Simulation summary

At the r2SCAN meta-GGA level, a Ga atom (bonded to 5 O; 3.53 Å from the defect) at an O vacancy holding one H (charge +1; as H on metal; the missing O was bonded to 1 In and 2 Ga; nearest metals Ga at 1.7 Å, In at 2.2 Å, Ga at 2.5 Å, Zn at 3.0 Å and Ga at 3.5 Å) in a-InGaZnO₄ (low density, 5.53 g/cc) (remark: such values missed their lab check; a learned potential made the glass) shows a quadrupole interaction constant C_Q of the ⁷¹Ga nucleus of -24.6 MHz and a quadrupolar asymmetry of 0.54.
At the HSE06 on r2SCAN geometries level, a Ga atom (bonded to 4 O at 1.82 to 1.89 Å) (the highest in coupling of 3 such) in Ga-Zn-O in the amorphous phase (Ga:Zn at. ratio 1:1) (defect-free, quenched sample 1) (remark: such values missed their lab check; a learned potential made the glass) shows a quadrupole interaction constant C_Q of the ⁷¹Ga nucleus of 12.8 MHz.
At the r2SCAN meta-GGA level, a Ga atom (bonded to 4 O; 3.49 Å from the defect) at interstitial H (charge -1; as a hydroxyl; nearest metals Ga at 2.5 Å, In at 2.7 Å, In at 3.0 Å, In at 3.0 Å and In at 3.3 Å) in amorphous In-Ga-Zn oxide (In:Ga:Zn = 3:1:1) (remark: such values missed their lab check; a learned potential made the glass; it may ionize in a larger cell; metals trap two of the electrons, and in HSE06 such forms are almost never as stable as charge +1; includes a lasting rearrangement of the glass) shows a quadrupole interaction constant C_Q of the ⁷¹Ga nucleus of 12.6 MHz and a quadrupolar asymmetry of 0.81.
According to r2SCAN with semicore states, a Ga atom (bonded to 4 O at 1.83 to 1.92 Å) (the higher in coupling of 2 such) in amorphous In-Ga-Zn oxide (In:Ga:Zn = 1:3:6) (defect-free, quenched sample 1) (remark: such values missed their lab check; a learned potential made the glass) has a quadrupole interaction constant C_Q of the ⁷¹Ga nucleus of 23.0 MHz.
According to r2SCAN meta-GGA, a Ga atom (bonded to 5 O at 1.86 to 2.06 Å) (the highest in coupling of 3 such) in amorphous In-Ga-Zn oxide (In:Ga:Zn = 2:2:1) (defect-free, quenched sample 5) (remark: such values missed their lab check; a learned potential made the glass) has a quadrupole interaction constant C_Q of the ⁷¹Ga nucleus of 3.3 MHz and a quadrupolar asymmetry of 0.42.
According to HSE06 on r2SCAN geometries, a Ga atom (bonded to 4 O; 2.81 Å from the defect) at interstitial H (charge +1; as a hydroxyl; nearest metals Ga at 2.3 Å, In at 2.4 Å, Ga at 2.5 Å, Ga at 2.8 Å and In at 3.0 Å) in amorphous multicomponent oxide with In, Ga and Zn cations in a mole ratio of 2:1:1 (remark: such values missed their lab check; a learned potential made the glass) has a quadrupole interaction constant C_Q of the ⁷¹Ga nucleus of 20.4 MHz.
According to LAK on r2SCAN geometries, a Ga atom (bonded to 4 O at 1.83 to 1.89 Å) (the higher in coupling of 2 such) in amorphous Ga2O3 (defect-free, quenched sample 3) (remark: such values missed their lab check; a learned potential made the glass) has a quadrupole interaction constant C_Q of the ⁷¹Ga nucleus of -11.8 MHz.
At the r2SCAN with semicore states level, a Ga atom (bonded to 5 O at 1.85 to 2.05 Å) in amorphous multicomponent oxide with In, Ga and Zn cations in a mole ratio of 1:2:1 (defect-free, quenched sample 4) (remark: such values missed their lab check; a learned potential made the glass) shows a quadrupole interaction constant C_Q of the ⁷¹Ga nucleus of 17.6 MHz.
According to HSE06 on r2SCAN geometries, a Ga atom (bonded to 4 O; to 5 O without the defect; 2.44 Å from the defect) at an O vacancy holding one H (charge +1; as H on metal; the missing O was bonded to 1 In and 2 Ga; nearest metals Ga at 2.0 Å, In at 2.0 Å, Ga at 2.4 Å, Ga at 3.5 Å and Zn at 3.5 Å) in amorphous multicomponent oxide with In, Ga and Zn cations in a mole ratio of 2:3:1 (remark: such values missed their lab check; a learned potential made the glass; the sign means little, as η is near 1) has a quadrupole interaction constant C_Q of the ⁷¹Ga nucleus of 14.3 MHz.
According to r2SCAN meta-GGA, a Ga atom (bonded to 4 O at 1.83 to 1.91 Å) (the lower in coupling of 2 such) in In-Ga-O in the amorphous phase (In:Ga at. ratio 3:1) (defect-free, quenched sample 3) (remark: such values missed their lab check; a learned potential made the glass; the sign means little, as η is near 1) has a quadrupole interaction constant C_Q of the ⁷¹Ga nucleus of -8.9 MHz and a quadrupolar asymmetry of 0.96.
According to LAK on r2SCAN geometries, a Ga atom (bonded to 5 O at 1.88 to 1.97 Å) in amorphous multicomponent oxide with In, Ga and Zn cations in a mole ratio of 1:3:2 (defect-free, quenched sample 5) (remark: such values missed their lab check; a learned potential made the glass) has a quadrupole interaction constant C_Q of the ⁷¹Ga nucleus of 11.3 MHz.
According to r2SCAN meta-GGA, a Ga atom (bonded to 5 O; to 6 O without the defect; 2.45 Å from the defect) at an O vacancy holding one H (charge -1; as H on metal; the missing O was bonded to 1 In and 2 Ga; nearest metals Ga at 1.9 Å, In at 2.0 Å, Ga at 2.4 Å, Ga at 3.4 Å and Ga at 3.6 Å) in In-Ga-O in the amorphous phase (In:Ga at. ratio 1:5) (remark: such values missed their lab check; a learned potential made the glass; metals trap two of the electrons, and in HSE06 such forms are almost never as stable as charge +1) has a quadrupole interaction constant C_Q of the ⁷¹Ga nucleus of 24.2 MHz and a quadrupolar asymmetry of 0.37.
According to HSE06 on r2SCAN geometries, a Ga atom (bonded to 5 O at 1.85 to 2.08 Å) in amorphous multicomponent oxide with In, Ga and Zn cations in a mole ratio of 1:4:1 (defect-free, quenched sample 1) (remark: such values missed their lab check; a learned potential made the glass) has a quadrupole interaction constant C_Q of the ⁷¹Ga nucleus of -13.2 MHz.
At the r2SCAN meta-GGA level, a Ga atom (with a share of the trapped electrons; neighbours O at 1.88, 1.93 and 1.94 Å; nearest metal Ga at 2.47 Å; 2.36 Å from the defect) at interstitial H (charge -1; as a hydroxyl; nearest metals Ga at 2.4 Å, Ga at 2.4 Å, Zn at 2.9 Å, Ga at 2.9 Å and Ga at 3.3 Å) in Ga-Zn-O in the amorphous phase (Ga:Zn at. ratio 5:1) (remark: such values missed their lab check; a learned potential made the glass; metals trap two of the electrons, and in HSE06 such forms are almost never as stable as charge +1) shows a quadrupole interaction constant C_Q of the ⁷¹Ga nucleus of -25.2 MHz and a quadrupolar asymmetry of 0.64.
According to HSE06 on r2SCAN geometries, a Ga atom (neighbours O at 1.89, 1.93, 1.94, 1.97 and 2.22 Å; nearest metal In at 2.99 Å; 2.28 Å from the defect) at interstitial H (charge +1; as a hydroxyl; nearest metals Ga at 2.3 Å, In at 2.5 Å, In at 2.5 Å, Ga at 2.7 Å and Ga at 2.9 Å) in amorphous In-Ga oxide (In:Ga = 1:2) (remark: such values missed their lab check; a learned potential made the glass) has a quadrupole interaction constant C_Q of the ⁷¹Ga nucleus of 29.6 MHz and a quadrupolar asymmetry of 0.54.
At the LAK on r2SCAN geometries level, a Ga atom (bonded to 4 O; to 5 O without the defect; 2.29 Å from the defect) at an O vacancy holding one H (charge +1; as H on metal; the missing O was bonded to 2 In, 1 Ga and 1 Zn; nearest metals In at 2.1 Å, In at 2.3 Å, Ga at 2.3 Å, Zn at 3.0 Å and Zn at 3.4 Å) in amorphous multicomponent oxide with In, Ga and Zn cations in a mole ratio of 2:1:3 (remark: such values missed their lab check; a learned potential made the glass) shows a quadrupole interaction constant C_Q of the ⁷¹Ga nucleus of 24.7 MHz.
According to r2SCAN meta-GGA, a Ga atom (neighbours O at 1.83, 1.86 and 1.93 Å; H at 1.58 Å; nearest metal Zn at 2.98 Å; 1.58 Å from the defect) at interstitial H (charge -1; as H on metal; nearest metals Ga at 1.6 Å, In at 2.2 Å, Zn at 3.2 Å, Zn at 3.3 Å and Zn at 3.3 Å) in amorphous multicomponent oxide with In, Ga and Zn cations in a mole ratio of 3:1:2 (remark: such values missed their lab check; a learned potential made the glass; usually not the lowest form at this charge) has a quadrupole interaction constant C_Q of the ⁷¹Ga nucleus of -21.1 MHz and a quadrupolar asymmetry of 0.78.
At the LAK on r2SCAN geometries level, a Ga atom (neighbours O at 1.85, 1.90, 1.95 and 2.02 Å; H at 1.68 Å; nearest metal In at 3.11 Å; 1.68 Å from the defect) at an O vacancy holding one H (charge +1; as H on metal; the missing O was bonded to 1 In and 3 Ga; nearest metals Ga at 1.8 Å, In at 2.0 Å, Ga at 2.5 Å, Ga at 2.7 Å and Ga at 3.0 Å) in In-Ga-O in the amorphous phase (In:Ga at. ratio 1:1) (remark: such values missed their lab check; a learned potential made the glass) shows a quadrupole interaction constant C_Q of the ⁷¹Ga nucleus of -20.4 MHz and a quadrupolar asymmetry of 0.80.
At the r2SCAN meta-GGA level, a Ga atom (bonded to 4 O; 3.78 Å from the defect) (the lower in coupling of 2 such) at an O vacancy (charge 0; the missing O was bonded to 3 Ga; nearest metals Ga at 1.4 Å, Ga at 1.6 Å, Ga at 2.3 Å, Zn at 3.2 Å and Ga at 3.3 Å) in Ga-Zn-O in the amorphous phase (Ga:Zn at. ratio 2:1) (remark: such values missed their lab check; a learned potential made the glass) shows a quadrupole interaction constant C_Q of the ⁷¹Ga nucleus of 19.2 MHz and a quadrupolar asymmetry of 0.43.
According to r2SCAN meta-GGA, a Ga atom (bonded to 4 O; 2.96 Å from the defect) at an O vacancy (charge +2; the missing O was bonded to 2 Ga and 2 Zn; nearest metals Ga at 2.1 Å, Zn at 2.4 Å, Zn at 2.8 Å, Ga at 3.0 Å and Zn at 3.4 Å) in Ga-Zn-O in the amorphous phase (Ga:Zn at. ratio 1:2) (remark: such values missed their lab check; a learned potential made the glass; includes a lasting rearrangement of the glass; the sign means little, as η is near 1) has a quadrupole interaction constant C_Q of the ⁷¹Ga nucleus of -31.8 MHz and a quadrupolar asymmetry of 1.
According to LAK on r2SCAN geometries, a Ga atom (with a share of the trapped electrons; neighbours O at 1.84, 1.89 and 1.95 Å; nearest metal Zn at 2.34 Å; 2.46 Å from the defect) at an O vacancy holding one H (charge -1; as H on metal; the missing O was bonded to 2 Ga and 1 Zn; nearest metals Ga at 1.7 Å, Zn at 1.8 Å, Ga at 2.5 Å, Zn at 3.1 Å and Zn at 3.3 Å) in Ga-Zn-O in the amorphous phase (Ga:Zn at. ratio 1:5) (remark: such values missed their lab check; a learned potential made the glass; metals trap two of the electrons, and in HSE06 such forms are almost never as stable as charge +1) has a quadrupole interaction constant C_Q of the ⁷¹Ga nucleus of 29.6 MHz and a quadrupolar asymmetry of 0.71.